At the r2SCAN level, C interstitial near the nitrided SiO2/4H-SiC interface on the polar faces (0.6 Å into the amorphous SiO2 from interface 2, the C face, (000-1), of 4H-SiC against nitrided SiO2, bonded to 1 N + 1 O + 1 Si at charge +2, bonded to 1 N + 1 O + 2 Si at charge -2) (remark: one site in one model; one charge is only metastable; includes a wider rearrangement of the stack; its depth differs with its charge; the same calculation in HSE06 missed its lab check) shows a transition level above valence band of 4H-SiC (+1/0) of -0.94 eV.